gaseous Hf(MeCp)2Me(OMe)⁺, doublet, cation of: methoxo(methyl)bis(methylcyclopentadienyl)hafnium by ωB97X-D3(BJ) -> Hirshfeld charge on the Hf atom 0.62 e, least positive Hirshfeld charge on one methylcyclopentadienyl ligand 0.14 e, most positive Hirshfeld charge on one methylcyclopentadienyl ligand 0.15 e, Hirshfeld charge on the methyl ligand 0.23 e, Hirshfeld charge on the methoxo ligand -0.15 e, Hirshfeld spin population on the Hf atom 0.16
Al-terminated Al3Ta(110) slab carrying adsorbed Al(N(CH3)2)Br2 by detailed balance with unit sticking on optB88-vdW//rev-vdW-DF2 (remark: the same calculation in rev-vdW-DF2 missed its lab check on binding energies) -> log10 of the desorption rate constant in s⁻¹ (200 °C) -10.8, log10 of the desorption rate constant in s⁻¹ (300 °C) -5.7, log10 of the desorption rate constant in s⁻¹ (400 °C) -2.2
c-In2O3, Cu replacing In, charge -1, spin 1/2, on the In site with 6 O at a mean 2.19 Å, about C2 symmetry, nucleus: In with 6 O at 2.13 to 2.23 Å, 3.72 Å from the atom with the most spin, mean of 2 alike by HSE06 (remark: the isotropic part lacks core polarization) -> isotropic ¹¹⁵In hyperfine coupling a -3.81 MHz, axial ¹¹⁵In hyperfine coupling b (A∥ = a + 2b) 1.12 MHz
a-SiO2 with 4.1 surface OH sites per nm², band of the N-C stretch of CH3 bonded to N (mixed with the N-C stretch of CH2 bonded to C and N; skeletal bend at Hf bonded to three N and O; the highest in wavenumber of 3 such; one mode per cell) at the reacting site after the step O-H* + Hf(NEtMe)4 → O-Hf(NEtMe)3* + HNEtMe, A_cell = 1.5 nm² by r2SCAN+rVV10 (remark: one small patch, and a learned potential made the glass; the product may have lower forms) -> mean length of the stretching bonds 1.446 Å, Cartesian force constant between the bond's two atoms (along the bond) 21.0 eV/Å², share of the named motion in the band 25 %
amorphous mixed oxide of indium, gallium and zinc in the atomic proportions 5:1:6, O atom (bonded to 4 In; 3.90 Å from the defect) at interstitial H (charge -1; as a hydroxyl; nearest metals In at 2.6 Å, In at 2.7 Å, In at 2.7 Å, Zn at 2.8 Å and Ga at 2.9 Å) by r²SCAN (remark: such values missed their lab check; a learned potential made the glass; metals trap two of the electrons, and in HSE06 such forms are almost never as stable as charge +1; includes a lasting rearrangement of the glass) -> quadrupole coupling C_Q of ¹⁷O -1.78 MHz, field-gradient asymmetry η 0.30
amorphous ternary oxide containing indium and gallium in a mole ratio of 1 to 5, Ga atom (bonded to 4 O; to 5 O without the defect; 3.90 Å from the defect) at interstitial H (charge +1; as a hydroxyl; nearest metals In at 2.4 Å, Ga at 2.5 Å, In at 2.6 Å, Ga at 3.0 Å and Ga at 3.4 Å) by r²SCAN (remark: such values missed their lab check; a learned potential made the glass) -> quadrupole coupling C_Q of ⁷¹Ga 16.0 MHz, field-gradient asymmetry η 0.88
H/Si(001)-(2×1), reaction SnCl4(g) + H* → SnCl3* + HCl(g) (exchange with a surface group; the two bonds swap partners) at a surface Si atom, lateral cell area of 2.36 nm² by r2SCAN+rVV10 (remark: other bonds change too) -> zero-point correction to the activation barrier (from the adsorbed state) -0.09 eV, zero-point correction to the transition-state energy (relative to the separated reactants) -0.08 eV, zero-point correction to the reaction energy (from the separated reactants to the separated products) -0.04 eV
Au_1 on Ti(0001), non-reacted adsorption configuration by r2SCAN+rVV10 (remark: this method missed its lab check; the slab's magnetism may be an artefact) -> binding energy against the free atom (positive if bound) 4.43 eV